Calculated properties

Task: estimate the PBEsol + Landauer transport result for Co substituting for Si at the (113) twin boundary in C54 TiSi2 (1.4 solute atoms per nm², with a the shortest axis and c the longest) (remark: the same calculation in r2SCAN missed its lab check on pure metals' clean boundaries; the solute changed the boundary's structure; may not be converged).
Answer: ΔRA relative to the clean boundary 0.23 fΩ m², AR 1.89 fΩ m², 1 − T̄ (T̄ = mean electron transmission probability) 53.1 % and G/A (Landauer) 0.2815 ×10¹⁵ S/m²

Q: What does PBEsol + Landauer transport give for Sn at the (20-21)[1-210] symmetric tilt grain boundary in hcp Ru (substituting for Ru, 1.39 solute atoms per nm²) (remark: the same calculation in r2SCAN missed its lab check on pure metals' clean boundaries; may not be converged)?
A: The ΔRA relative to the clean boundary is 0.103 fΩ m², the AR is 0.575 fΩ m², the 1 − T̄ (T̄ = mean electron transmission probability) is 46.2 % and the G/A (Landauer) is 0.8036 ×10¹⁵ S/m².

Task: estimate the LDA + Landauer transport result for Ti at the Σ5 (001) twist grain boundary in fcc Cu (substituting for Cu, 1.56 solute atoms per nm²) (remark: the same calculation in r2SCAN missed its lab check on pure metals' clean boundaries; what a magnetic solute adds depends strongly on the functional; the functionals differ on the solute's moment; may not be converged; its magnetic state is unsure).
Answer: ΔRA relative to the clean boundary 0.261 fΩ m², AR 0.421 fΩ m², 1 − T̄ (T̄ = mean electron transmission probability) 31.9 % and G/A (Landauer) 0.7567 ×10¹⁵ S/m²

Task: estimate the r2SCAN + Landauer transport result for Zn solute at the Σ5 (310)[001] STGB in bcc W (solute in place of W, solute density per area 3.15 nm⁻²) (remark: this method missed its lab check on pure metals' clean boundaries; may not be converged).
Answer: ΔRA relative to the clean boundary 0.48 fΩ m², AR 1.61 fΩ m², 1 − T̄ (T̄ = mean electron transmission probability) 58.4 % and G/A (Landauer) 0.3625 ×10¹⁵ S/m²

Q: What does PBEsol + Landauer transport give for Zn at the Σ3 (112)[1-10] symmetric tilt grain boundary in fcc Ir (substituting for Ir, 2.76 solute atoms per nm²) (remark: the same calculation in r2SCAN missed its lab check on pure metals' clean boundaries; may not be converged)?
A: The ΔRA relative to the clean boundary is 0.208 fΩ m², the AR is 0.771 fΩ m², the 1 − T̄ (T̄ = mean electron transmission probability) is 60.8 % and the G/A (Landauer) is 0.7888 ×10¹⁵ S/m².

Task: estimate the r2SCAN + Landauer transport result for intergranular Sn in bcc Mo (Σ19 (116)[1-10] symmetric tilt boundary) (solute in place of Mo, solute density per area 1.63 nm⁻²) (remark: this method missed its lab check on pure metals' clean boundaries; may not be converged).
Answer: ΔRA relative to the clean boundary 0.034 fΩ m², AR 0.885 fΩ m², 1 − T̄ (T̄ = mean electron transmission probability) 52.2 % and G/A (Landauer) 0.5897 ×10¹⁵ S/m²

Q: What does PBEsol + Landauer transport give for substitutional Ti on the Al site at the Σ7(321)[-111] symmetric tilt grain boundary in CsCl-type RuAl (segregant areal density 1.0 nm^-2) (remark: the same calculation in r2SCAN missed its lab check on pure metals' clean boundaries; the solute hardly binds there; the solute's site lies off the boundary plane; may not be converged)?
A: The ΔRA relative to the clean boundary is 0.15 fΩ m², the AR is 1.21 fΩ m², the 1 − T̄ (T̄ = mean electron transmission probability) is 62.4 % and the G/A (Landauer) is 0.5138 ×10¹⁵ S/m².

Q: What does PBEsol + Landauer transport give for Ag substituted on the Al site at the (211) twin boundary in CuAl2 (θ phase) (segregant areal density 2.71 nm^-2) (remark: the same calculation in r2SCAN missed its lab check on pure metals' clean boundaries; may include another fault beside the boundary; may not be converged)?
A: The ΔRA relative to the clean boundary is 0.283 fΩ m², the AR is 1.15 fΩ m², the 1 − T̄ (T̄ = mean electron transmission probability) is 53.2 % and the G/A (Landauer) is 0.4625 ×10¹⁵ S/m².

Task: estimate the LAK + Landauer transport result for the Mo-doped Σ3 (112)[1-10] symmetric tilt grain boundary of fcc Rh (solute in place of Rh, solute density per area 5.65 nm⁻²) (remark: the same calculation in r2SCAN missed its lab check on pure metals' clean boundaries; the solute hardly binds there; the solute's site lies off the boundary plane; may not be converged).
Answer: ΔRA relative to the clean boundary 0.167 fΩ m², AR 0.514 fΩ m², 1 − T̄ (T̄ = mean electron transmission probability) 54.5 % and G/A (Landauer) 1.061 ×10¹⁵ S/m²

Task: estimate the PBEsol + Landauer transport result for Ti at the Σ3(111)[1-10] coherent twin boundary in fcc Al (solute in place of Al, solute density per area 2.89 nm⁻²) (remark: the same calculation in r2SCAN missed its lab check on pure metals' clean boundaries; the solute hardly binds there; the solute's site lies off the boundary plane; may not be converged).
Answer: ΔRA relative to the clean boundary 0.319 fΩ m², AR 0.450 fΩ m², 1 − T̄ (T̄ = mean electron transmission probability) 39.9 % and G/A (Landauer) 0.8849 ×10¹⁵ S/m²

Task: estimate the r2SCAN + Landauer transport result for the L12 Al3Sc Σ5 (310)[001] symmetric tilt boundary with Co replacing Al (segregant areal density 0.95 nm^-2) (remark: this method missed its lab check on pure metals' clean boundaries; may not be converged).
Answer: ΔRA relative to the clean boundary 0.050 fΩ m², AR 1.84 fΩ m², 1 − T̄ (T̄ = mean electron transmission probability) 51.6 % and G/A (Landauer) 0.2801 ×10¹⁵ S/m²

Q: What does PBEsol + Landauer transport give for the Σ5 (210)[001] symmetric tilt GB in CsCl-type NiAl with Ru on Al sites (segregant areal density 5.45 nm^-2) (remark: the same calculation in r2SCAN missed its lab check on pure metals' clean boundaries; may not be converged)?
A: The ΔRA relative to the clean boundary is 0.505 fΩ m², the AR is 1.29 fΩ m², the 1 − T̄ (T̄ = mean electron transmission probability) is 56.8 % and the G/A (Landauer) is 0.4411 ×10¹⁵ S/m².

Task: estimate the r2SCAN + Landauer transport result for substitutional Al (Ni site) at the (111) twin boundary of NiSi in the MnP structure (segregant areal density 0.88 nm^-2) (remark: this method missed its lab check on pure metals' clean boundaries; may not be converged).
Answer: ΔRA relative to the clean boundary -0.060 fΩ m², AR 1.49 fΩ m², 1 − T̄ (T̄ = mean electron transmission probability) 47.8 % and G/A (Landauer) 0.3197 ×10¹⁵ S/m²

Task: estimate the PBEsol + Landauer transport result for Mo replacing Si at the Σ = 5 (310)[001] symmetrical tilt grain boundary in C1 (fluorite) CoSi2 (segregant areal density 1.12 nm^-2) (remark: the same calculation in r2SCAN missed its lab check on pure metals' clean boundaries; a lower structure may exist; may not be converged).
Answer: ΔRA relative to the clean boundary 0.12 fΩ m², AR 2.34 fΩ m², 1 − T̄ (T̄ = mean electron transmission probability) 65.5 % and G/A (Landauer) 0.2792 ×10¹⁵ S/m²